(112̄0) zinc cyanamide surface (space group R3̄m), d_slab = 9.7 Å; mBEEF (remark: doubtful: it includes the strain energy of another functional's geometry); γ_surf: 0.37 J m⁻²